First-principles data

Crystal; Space group; Case; Functional; Remark; Result
RuCp2 adsorbed on aminated monoclinic HfO2(001), with 3.8 bridging NH2 and 3.8 bridging OH per nm²; -; molecular adsorbate, areal density 0.95 nm⁻²; RPA+rSE@PBEsol//r2SCAN+rVV10; "not checked against measurements; the surface is metastable, as it has a lower form"; adsorption energy E_ads (negative = exothermic) -0.64 eV
H-H bond scission in adsorbed H2 to give 2 H* on Ir(111) precovered by 15.5 Zn nm⁻²; -; supercell area of 1.03 nm²; harmonic transition-state theory on r2SCAN+rVV10//rev-vdW-DF2; "the same calculation in rev-vdW-DF2 missed its lab check on clean surfaces' barriers; only an estimate, as no saddle converged"; "log10 of the forward rate constant in s⁻¹ at 200 °C -3.0; log10 of the forward rate constant in s⁻¹ at 300 °C -0.8; log10 of the forward rate constant in s⁻¹ at 400 °C 0.8; log10 of the reverse rate constant in s⁻¹ at 300 °C, per site at unit coverages 6.7; base-10 logarithm of the reactive sticking coefficient at 300 °C -12.1"
diamond cubic Si; Fd-3m; N on Si's site next to interstitial F, charge 0, C1 but nearly Cs symmetry, local vibrational mode: the highest of 3, mainly a stretch of Si-F; HSE06 at r2SCAN's lattice; -; harmonic wavenumber for a supercell of 64 lattice sites with single-k-point sampling 845 1/cm
amorphous indium gallium oxide with an atomic In:Ga ratio of 1:5; -; "O atom (neighbours Ga at 1.82 Å (which has 3 O), In at 2.11 Å (5 O), Ga at 2.21 Å (5 O); 2.68 Å from the defect) at an O vacancy (charge +1; the missing O was bonded to 4 Ga; nearest metals Ga at 1.9 Å, Ga at 2.1 Å, Ga at 2.4 Å, Ga at 2.4 Å and Ga at 3.2 Å)"; r²SCAN; "not checked against measurements; a learned potential made the glass; this form is never the stable one in HSE06"; "A_iso(¹⁷O) -67.6 MHz; oxygen-17 principal hyperfine parameter A of smallest magnitude -53.0 MHz; ¹⁷O hyperfine principal value (intermediate in magnitude) -53.7 MHz; ¹⁷O hyperfine principal value (largest in magnitude) -96.1 MHz"